Q: What does rev-vdW-DF2 give for the elementary step TaCl2* + * → TaCl* + Cl* on TaSi2(10-12) with Si termination (remark: this method missed its lab check)?
A: The Ea from the adsorbed reactant is 0.22 eV.